First-principles data

When the aqueous ligand substitution [Ga(H2O)6]³⁺ + C3H10N2 → [Ga(C3H10N2)(H2O)4]³⁺ + 2 H2O (ligand, in any protonation state: 1,3-diaminopropane) is calculated with PBE0-D3(BJ)/SMD//B3LYP-D4 with no outer waters (remark: the same calculation in ωB97M-V/SMD missed its lab check; the method's mean absolute error on like measurements is 8.8 log units), the log₁₀ K_bind (25 °C) is 19.3.
When MoO2Cl2 adsorbed on a full inhibitor layer of butyltrihydroxysilane (bound by Si(nBu)(OH)3 + OH* → SiC4H11O3* + H2O; 3.6 per nm²), less one molecule per cell, on amorphous Al2O3 with 7.2 OH per nm² (1.11 nm² cell) is calculated with HSE06-D3(BJ)//r2SCAN+rVV10 (remark: not checked against measurements; one patch of a glass that a learned potential made; the reference layer relaxed to a lower form; the slab has a lower form), the ΔE_ads for the molecularly adsorbed state (negative = stable) is -1.07 eV.
When gaseous Ga(SiH3)3⁺ (doublet, cation of: tris(silyl)gallium) is calculated with ωB97X-D3(BJ), the ZPE correction is 2.029 eV.
When a free-standing (111) film of 5 cation layers cut from polar orthorhombic (Pca21) HfO2 (polar axis c, 1×2 cell, with 3 × (F⁻ added on the positive face and O replaced by F on the negative face) per 90 Å² cell) is calculated with r2SCAN+rVV10 (remark: not checked against measurements), the ⟨d_M–F⟩ for μ_2-F at the negative polar surface is 2.16 angstrom, the average partial charge (Bader) of F with cation coordination number 2 at the negative polar surface is -0.78 e, the ⟨d_M–O⟩ for μ_2-O at the negative polar surface is 1.99 angstrom, the average partial charge (Bader) of O with cation coordination number 2 at the negative polar surface is -1.27 e, the ⟨d_M–O⟩ for μ_3-O at the negative polar surface is 2.14 angstrom and the average partial charge (Bader) of O with cation coordination number 3 at the negative polar surface is -1.33 e.
When polar orthorhombic Hf0.5Zr0.5O2 (space group 29) with cation-site Mg at 3.12% and compensating O vacancies on 1.56% of the O sublattice ((111) film, +1% biaxial strain, Zr16Hf15MgO63 SQS cell, homogeneous polarization switching with polar and spacer layers interchanged) is calculated with DFT (PBEsol) (remark: not checked against measurements; the band's highest image may be no saddle; another path to the same state is lower), the energy barrier for polarization reversal is 75.7 meV per formula unit.
We ran r2SCAN meta-GGA on an O atom (bonded to 4 In; 3.00 Å from the defect) at interstitial H (charge +1; as a hydroxyl; nearest metals In at 2.5 Å, In at 2.7 Å, In at 2.7 Å, Ga at 2.8 Å and Ga at 2.9 Å) in amorphous In-Ga oxide (In:Ga = 3:1) (remark: such values missed their lab check; a learned potential made the glass; includes a lasting rearrangement of the glass; the sign means little, as η is near 1) and found that its NQCC C_Q for ¹⁷O is 3.21 MHz and its asymmetry parameter of the nuclear quadrupole interaction is 0.94.
When the H3PO4-induced splitting of the Si–N bond in a water-solvated silicon nitride cluster (Si(NH2)2(OH)-NH2) (3 extra explicit H2O, [etchant] = 1 M, associative pathway) is calculated with r2SCAN-D4/SMD//B3LYP-D4 (remark: this method missed its lab check; the change with temperature is unreliable; ωB97M-V's Si-N barriers are far below those from measured etch rates), the log10 of the Eyring rate constant per bond (s⁻¹) at 80 °C and 1 M etchant is 6.5 and the log10 of the Eyring rate constant per bond (s⁻¹) at 160 °C and 1 M etchant is 7.9.
We ran r2SCAN+rVV10 on atomic H adsorbed on α-cristobalite SiO2(101) with 4.9 Si-H per nm² (coverage 0.61 per nm², reacted: H2 (with H from the surface, unbound)) (remark: not checked against measurements; other products may be lower) and found that its adsorption energy with surface reaction, referenced to the gas-phase molecule (exothermic negative) is -0.46 eV.
We ran DFT (PBEsol) on a B_{C} center in cubic TaC (remark: not checked against measurements) and found that its elastic dipole P, with P_ij = P δ_ij (positive for expansion of the host) is 3.7 eV.
When Si-terminated C54 TiSi2(010) roughened by 0.5 monolayer of its own atoms on random lattice sites (mean of 2 samples, cut with its top layer 0.72 Å above the next (Ti) layer, 163 Å² surface cell, with a the shortest axis and c the longest) is calculated with PBEsol + Boltzmann transport (remark: the same calculation in r2SCAN missed its lab check on pure metals; the bare face reconstructs in this cell), the degree of diffuse electron scattering, 1 - p (0 when purely specular) is 0.800, the Δρ·d per surface, thick-film limit, averaged over current directions is 15.50 μΩ cm nm, the one surface's contribution to (ρ − ρ_0)d in a thick film with current along [100] is 14.69 μΩ cm nm and the one surface's contribution to (ρ − ρ_0)d in a thick film with current along [001] is 16.34 μΩ cm nm.
We ran transition-state theory on rev-vdW-DF2//r2SCAN+rVV10 on the reaction [CH3O3S]* + Ru(tmm)(CO)3 → [CH3O3S]Ru(tmm)(CO)2* + CO (Ru(tmm)(CO)3 = tricarbonyl(trimethylenemethane)ruthenium) at a full inhibitor layer of methanesulfonic acid (bound by MeSO3H → CH3SO3* + ½ H2; 5.4 per nm²), less one molecule per cell, on Cu (111), bare (1.48 nm² supercell, gas pressure 10 Pa) (remark: not checked against measurements; the reference layer relaxed to a lower form; with estimated vibrations) and found that its Arrhenius activation energy E_a with the adsorbed state as initial state, T = 250 °C is 1.67 eV, its lg(k/s⁻¹) for the reaction starting from the adsorbed state, 250 °C is -3.0, its log k_b (base 10, backward reaction, s⁻¹) at 250 °C is 7.9, its E_a,des of the gaseous product at 250 °C (Arrhenius) is 0.29 eV, its 250 °C desorption rate constant of the gaseous product, as log10(k/s⁻¹) is 11.2 and its log10 of the reaction probability per surface collision at 250 °C is -17.4.
We ran CCSD(T)//ωB97X-D3(BJ) on the gas-phase DEA pathway from GaCl(OH)2 to the fragment anion OH⁻ and its neutral counterpart GaCl(OH) (remark: not checked against measurements) and found that its 0 K thermochemical limit for the reaction is 2.62 eV.
We ran r2SCAN-D4//ωB97X-D3(BJ) on the gas-phase reaction e + SbH → H⁺ + Sb + 2e (remark: not checked against measurements) and found that its 0 K thermochemical limit for the reaction is 16.14 eV.
We ran RPBE//rev-vdW-DF2 on the reaction CH2C* → CH2* + C* on Al-terminated RuAl(100) and found that its E_TS − E_IS, with the adsorbed reactant as initial state is 1.61 eV.
When SiCl4 adsorbed on Si-terminated NiSi2(111) precovered with 2.6 Me-amd per nm² (1.54 nm² cell, Me-amd: N,N'-dimethylacetamidinate) is calculated with rev-vdW-DF2, the net QTAIM charge on the adsorbate is -0.14 e, the ΔWF on adsorption is 0.37 eV and the highest harmonic vibrational frequency of the adsorbate is 584 cm^-1.
When a free-standing (001) slab of polar orthorhombic (Pca21) Hf0.5Zr0.5O2 with 3 cation layers (polar axis c, Hf and Zr in alternate planes, 1×2 cell, with 1 × (O²⁻ added on the positive face and O²⁻ taken off on the negative face) per 53 Å² cell, faces named by its polarization as cut) is calculated with one-shot HSE06 on r2SCAN+rVV10 orbitals and geometries (remark: not checked against measurements; the film left that phase as it relaxed, and what it became depends on the search; the k-mesh can miss a band edge), the ionization energy at the positive polar face is 8.61 eV, the ionisation energy I of the surface with negative bound charge is 8.17 eV, the electron affinity of the positive polar surface is 3.12 eV, the depth of the conduction band minimum below the vacuum level of the negative polar face is 2.68 eV and the calculated bandgap (counting any surface states) is 5.49 eV.
We ran HSE06 on r2SCAN geometries on antimony-doped Si3Ge (P-4m2) with [Sb_Ge] = 1.5×10²¹ cm⁻³ (12.5% of that sublattice) (ordered alloy, neutral dopants in a periodic supercell, undoped r2SCAN lattice parameters, without SOC) (remark: not checked against measurements) and found that its Fermi velocity relative to that of the undoped band, corrected for supercell zone folding is 1.03, its spectral weight retained by the unfolded band at E_F is 98 %, its Sb contribution to the band at the Fermi level is 9.4 % and its projection of the pristine host band onto the atom the dopant replaces, at the Fermi surface is 4.4 %.
We ran transition-state theory on optB88-vdW//r2SCAN+rVV10 on the reaction [C2H3O2]* + Hf(NMe2)4 → NMe2* + [C2H3O2]Hf(NMe2)3* (Hf(NMe2)4 = tetrakis(dimethylamido)hafnium) at a full inhibitor layer of acetic acid (bound by AcOH → C2H3O2* + ½ H2; 6.8 per nm²), less one molecule per cell, on Co (0001), bare (1.47 nm² supercell, gas pressure 10 Pa) (remark: not checked against measurements; an upper limit; from a constrained structure, not a true saddle; the true top may be higher; with estimated vibrations) and found that its lg(k/s⁻¹) for the reaction starting from the adsorbed state, 250 °C is -9.3.
When gaseous SiF(OSiH3) (name: fluoro(siloxo)silicon) is calculated with binary-encounter-Bethe (BEB) theory on Hartree-Fock orbitals with an ωB97M-V threshold (remark: not checked against measurements), the total electron-impact ionization cross section at 100 eV is 8.48 Å², the total electron-impact ionization cross section at 200 eV is 6.89 Å², the total electron-impact ionization cross section at 500 eV is 4.13 Å² and the total electron-impact ionization cross section at 1000 eV is 2.53 Å².
We ran PBE0-D3(BJ)//ωB97X-D3(BJ) on the gas-phase ion-pair formation e⁻ + RuMeCl2 → RuMeCl⁺ + Cl⁻ + e⁻ (remark: not checked against measurements) and found that its 0 K thermochemical limit for the reaction is 8.26 eV.
When HgKAs (P63/mmc, no. 194) (r2SCAN-relaxed structure) is calculated with HSE06 hybrid DFT (remark: without dispersion, so weakly bound layers or chains may lie too far apart; its Fermi surface is small, so slight doping could change this greatly; it has a gap, or nearly one, in some functional, so may be no metal), the specific Sharvin conductance, (0001) plane is 0.00273 ×10¹⁵ S/m², the specific Sharvin conductance, (10-10) plane is 0.0173 ×10¹⁵ S/m², the specific Sharvin conductance, (11-20) plane is 0.0173 ×10¹⁵ S/m² and the specific Sharvin conductance, (10-11) plane is 0.0161 ×10¹⁵ S/m².
We ran r2SCAN+rVV10 on rearranged bare β-Ga2O3(010) after HBr adsorption to a coverage of 5.1 nm⁻² (in-plane supercell area: 1.37 nm2) (remark: a rebuilt layer, which a real surface needn't reach) and found that its number of cleaved back bonds in the supercell is 14.
When the reaction TaCl5 → TaCl4* + Cl* at a full inhibitor layer of aniline (bound by aniline → C6H6N* + ½ H2; 2.6 per nm²), less one molecule per cell, on bare Mo(110) (1.54 nm² cell, gas at 10 Pa) is calculated with transition-state theory on r2SCAN+rVV10 (remark: not checked against measurements; with estimated vibrations), the log10 of the prefactor of the reaction from the adsorbed state in s⁻¹ at 400 °C is 13.2 and the lg(k/s⁻¹) for the reaction starting from the adsorbed state, 400 °C is 7.4.
When an O atom (bonded to 2 In and 2 Zn; 2.71 Å from the defect) at interstitial H (charge -1; as H on metal; nearest metals Zn at 1.6 Å, Zn at 1.7 Å, In at 3.0 Å, Zn at 3.3 Å and In at 3.4 Å) in indium zinc oxide (amorphous, 2 In per 1 Zn) is calculated with LAK on r2SCAN geometries (remark: such values missed their lab check; a learned potential made the glass; usually not the lowest form at this charge), the NQCC C_Q for ¹⁷O is 1.17 MHz.
We ran ωB97M-V/SMD//B3LYP-D4 on the first transition state in the aqueous cleavage of the Si-O bond of SiF3-OB(OH)3⁻ (a cluster model of borosilicate glass) by OH⁻ (3 further explicit waters, etchant at 1 mol/L, associative path; at this point: Si-O forms and H transfer) (remark: continuum solvation is poor at so high a charge) and found that its Si-O WBO (bond to leaving group) is 0.89, its intrinsic atomic orbital (IAO) charge on the Si center is 2.06 e, its IAO charge q(O) of the leaving atom is -0.92 e and its Si-O Wiberg bond order (forming bond) is 0.12.
When the reaction Ta(NMe2)5 → Ta(NMe2)4* + NMe2* (Ta(NMe2)5 = pentakis(dimethylamido)tantalum) at a full inhibitor layer of (dimethylamino)trimethylsilane (bound by SiMe3(NMe2) → SiC5H14N* + ½ H2; 2.0 per nm²), less one molecule per cell, on W (110), bare (1.48 nm² supercell, gas pressure 10 Pa) is calculated with transition-state theory on r2SCAN+rVV10 (remark: not checked against measurements; its electronic state is in doubt; the top may be a constrained point on the way into the layer; with estimated vibrations), the Arrhenius activation energy E_a with the adsorbed state as initial state, T = 250 °C is 0.94 eV, the log10 of the prefactor of the reaction from the adsorbed state in s⁻¹ at 250 °C is 9.6, the lg(k/s⁻¹) for the reaction starting from the adsorbed state, 250 °C is 0.6 and the base-10 logarithm of the per-site forward rate in s⁻¹ at 250 °C, assuming no reverse reaction is -3.2.
We ran RPBE//r2SCAN+rVV10 on TiCl4 adsorbed on disordered RuO2 layer on Ru(0001), with 3.8 OH per nm² (a model of ruthenium's native oxide) (1.57 nm² cell) (remark: not checked against measurements; a structure isn't fully relaxed; its electronic state is in doubt; one patch of a glass that a learned potential made; the reference surface relaxed to a lower form) and found that its ΔE_ads for the molecularly adsorbed state (negative = stable) is -0.41 eV.
We ran r2SCAN+rVV10 on a surface O atom (bonded to Zn and Ga, and to Si of the adsorbate; 0.5 Å below the adsorbate-free surface's top heavy atom) beside reacted Si2Cl6 (split into Cl5Si2 (on O) and Cl (on Ga)) on a-InGaZnO4 (6.9 OH/nm²) (adsorbed at an areal density of 0.86/nm²) (remark: one small patch, and a learned potential made the glass; the surface is metastable, as it has a lower form; other products may be lower) and found that its r(O-Zn) is 1.96 angstrom, its r(O-Ga) is 2.03 angstrom and its O(surface)-Si(adsorbate) bond distance is 1.61 angstrom.
When a Ta_{Ru} center in Ru is calculated with RPBE (remark: the same calculation in PBEsol missed its lab check), the lowest principal elastic dipole moment (positive sign: defect expands the lattice) is 7.2 eV, the P_2, elastic dipole tensor eigenvalue with P_1 ≤ P_2 ≤ P_3 (positive for expansion) is 7.2 eV and the maximum eigenvalue of the elastic dipole tensor P_ij (positive = expansive) is 9.4 eV.
We ran PBEsol on HSE06 geometries on an O_{i} center in m-ZrO2 (charge -1, spin 1/2, about C1 symmetry, nucleus: Zr with 8 O at 2.06 to 2.37 Å, 2.36 Å from the atom with the most spin) (remark: this charge is never the stable one) and found that its C_Q(⁹¹Zr) is -32.0 MHz and its ∫(ρ↑ − ρ↓) dV over the atom's Voronoi cell is -0.003 electrons.
We ran LAK on r2SCAN geometries on an O atom (bonded to 3 In and 1 Ga; 3.37 Å from the defect) at an O vacancy (charge 0; the missing O was bonded to 3 In and 1 Ga; nearest metals In at 1.7 Å, In at 2.0 Å, Ga at 2.2 Å, In at 2.7 Å and Ga at 3.3 Å) in indium gallium oxide (amorphous, 2 In per 1 Ga) (remark: such values missed their lab check; a learned potential made the glass; includes a lasting rearrangement of the glass) and found that its NQCC C_Q for ¹⁷O is 2.06 MHz.
We ran ωB97M-V//ωB97X-D3(BJ) on gaseous Al(NCO)3 (name: tris(isocyanato)aluminium) and found that its RMS orbital radius of the additional electron in the relaxed negative ion is 2.0 angstrom.